First-principles data

| compound | symmetry | case | method | total spin magnetic moment of the cell [μ_B] | max. atomic spin moment ms [μ_B] |
|---|---|---|---|---|---|
| AlGa2InO6 | No. 146 | neutral vacancy on the In sublattice (VIn), supercell of 40 atoms | DFT-r2SCAN | 3 | 0.509 |